First-principles data

1. dissociative ionization of gaseous AuCl(NH$_{3}$) into Au(NH$_{3}$) + Cl⁺ + 2 e⁻ by electron impact: ωB97M-V//ωB97X-D3(BJ) (remark: not checked against measurements) minimum energy thermochemically required for the reaction at 0 K 17.39 eV
2. dissociative ionization of gaseous SnH(NH$_{2}$)$_{3}$ into Sn(NH$_{2}$)$_{3}$ + H⁺ + 2 e⁻ by electron impact: PBE0-D3(BJ)//ωB97X-D3(BJ) (remark: not checked against measurements) minimum energy thermochemically required for the reaction at 0 K 16.45 eV